DFT results

At the MACE-MPA-0 (machine-learned potential) level, Fe₂O₆Sr (P6₃/mcm) (remark: not the ground state; without LO-TO splitting) shows a highest zone-center phonon frequency of 502 cm-1.
According to MACE-MPA-0 (machine-learned potential), Pd4CoIr7 (C2) has a shear modulus (Hill average) of 127.8 GPa, a Young's modulus (Hill average) of 331.4 GPa, a Poisson's ratio (Hill average) of 0.296, a longitudinal speed of sound in a polycrystal of 5.010 km/s, a transverse speed of sound in a polycrystal of 2.696 km/s and an elastic Debye temperature of 368.4 K.
According to DFT (r2SCAN), HfMoSi (P6̄2m) has a density of states within about 0.2 eV of the Fermi level of 0.975 states/eV per atom.
According to hybrid DFT (HSE06), Rh₃V (Pm3̄m) (+1.6% biaxial strain in the (001) plane, other dimensions held) has a calculated band gap of 0.00 eV.
At the DFT (PBEsol) level, Ba₃Ge₃Pb₂SiSr₃ (C2) shows a formation energy of -0.58 eV/atom.
At the HSEsol level, AlCo₃Mn₅Nb₃ (P3m1) shows a density of states within about 0.4 eV of the Fermi level of 0.671 states/eV per atom.
At the vdW-DF level, Sc3NiCu2Al3 (P-62m) (remark: doubtful: it includes the strain energy of another functional's geometry) shows a formation energy of -0.54 eV/atom.
At the rVV10 level, COSe (R3m) (+4.5% biaxial strain in the (10-10) plane) shows an energy relative to the unstrained cell of 5.504 meV/atom and a mean in-plane stress, positive in tension of 0.728 GPa.
According to rMS-RPBEl, LaNiSb (P6₃/mmc) has a density of states within about 0.2 eV of the Fermi level of 0.500 states/eV per atom.
At the PET-OMat-S (machine-learned potential) level, N₃NbTa₂ (P6̄) (+1.5% biaxial strain in the (0001) plane) shows a volume of 11.9 Å³/atom.
According to DFT (PBEsol), Nb4MnRu (Pmmn) has a density of states within about 0.4 eV of the Fermi level of 0.726 states/eV per atom.
According to B1WC, Cs₃F₆Y (Fm3̄m) has a calculated band gap of 7.63 eV.